r2SCAN predicts that the (131) facet of AlZr<sub>3</sub>Ge<sub>2</sub>Si<sub>3</sub> (space group No. 63) has a workfunction of 4.46 eV.
HSE06 predicts that Zr<sub>3</sub>Hf<sub>4</sub>SbO<sub>16</sub> (space group No. 1) has a theoretical energy band gap of 2.56 eV.
the study of doping limits (r2SCAN+rVV10, against HSE06's band edges) gives ordered WSe<sub>0.5</sub>S<sub>1.5</sub> (space group No. 187) an E<sub>F</sub> − E<sub>V</sub> at the p-type doping limit of -2.50 eV and an n-type Fermi-level pinning position below the conduction band edge of -1.14 eV.
RPBE gives the (001) facet of In<sub>3</sub>AgPdRh<sub>4</sub>Mn<sub>3</sub> (space group No. 129) an O adsorption energy (RPBE) of 0.76 eV, an energy of adsorption of CO (GGA-RPBE) of -0.64 eV and an O adsorption energy minus CO adsorption energy (RPBE) of 1.40 eV.
r2SCAN+rVV10, without spin-orbit coupling, over all directions gives RbGaSe2 (space group C2/c) a m<sub>e</sub>* of 0.90 m₀.
HSE06 gives Al<sub>3</sub>CoO<sub>6</sub> (space group No. 146) a theoretical energy band gap of 4.77 eV.
r2SCAN predicts that the (110) surface of Au4Al3 (space group I4/mmm) has a workfunction of 4.71 eV.
HSE06 gives V<sub>2</sub>HfO<sub>6</sub> (space group No. 12) a theoretical minimum vertical gap between the valence and conduction bands of 2.81 eV.
r2SCAN gives Ta4Al4Si2C9 (space group P-3m1) a bulk modulus of 240 GPa.
r2SCAN gives the (10-11) surface of La2MgGeO6 (space group R-3) a surface formation energy of 1.59 J/m².
r2SCAN predicts that Na2LiAlH6 (space group P21/c) has an effective static dielectric constant seen by a point charge of 10.3.
r2SCAN+rVV10 gives LaIr3B2 (space group P6/mmm) a net magnetization of 0.00 Bohr magnetons per atom.
r2SCAN predicts that Ni21Sn2B6 (space group Fm-3m) has a bulk modulus of 236 GPa.
r2SCAN gives the (001) facet of SnRu<sub>2</sub>Sc<sub>3</sub>Rb (space group No. 139) a surface formation energy of 0.09 J/m².
the study of adsorption in the RPA (on RPBE's orbitals and structures) predicts that the (111) facet of L12 Pd<sub>3</sub>Y (space group No. 221) (sites: 2) has a RPA site-preference energy of CO (top minus best other site) of 0.35 eV.
r2SCAN gives CaSrSiO<sub>4</sub> (space group No. 14) a D<sub>calc</sub> of 3.92 g/cm^3, an E<sub>compound</sub> − E<sub>competing</sub> phases of 22 meV atom⁻¹ and a cohesive energy of 6.12 eV atom⁻¹. As measured, CaSrSiO4 (α'L, Pna21) has a density of 3.946 g/cm³ (X-ray density).